Computed values

Within DFT (r2SCAN), Sc₂Ag₈Zn in C2/m, No. 12 is found to have a magnitude of the Zn quadrupole coupling constant of 7.62 MHz and a highest NQR transition frequency for Zn of 2.21 MHz.
Li₂BiSbSe₄ in P2/m, No. 10 was studied in DFT (r2SCAN), where its magnitude of the Sb quadrupole coupling constant equals 20.5 MHz and its highest NQR transition frequency for Sb equals 6.09 MHz.
Within DFT (r2SCAN), CaLaPt₂Ga₂ in P3̄m1, No. 164 is found to have a magnitude of the La quadrupole coupling constant of 45.7 MHz, a highest NQR transition frequency for La of 9.80 MHz, an electric field gradient V_zz at Ga of 15.9 ×10²¹ V/m², a (V_xx − V_yy)/V_zz at the Ga site of 0.00, a magnitude of the Ga quadrupole coupling constant of 65.6 MHz and a highest NQR transition frequency for Ga of 32.8 MHz.
Ag₂MgSbS₄ in I4̄, No. 82 was studied in r2SCAN+rVV10, where its magnitude of the Sb quadrupole coupling constant equals 16.8 MHz, its highest NQR transition frequency for Sb equals 5.03 MHz, its electric field gradient V_zz at S equals 11.5 ×10²¹ V/m², its (V_xx − V_yy)/V_zz at the S site equals 0.13, its magnitude of the S quadrupole coupling constant equals 19.3 MHz and its highest NQR transition frequency for S equals 9.67 MHz.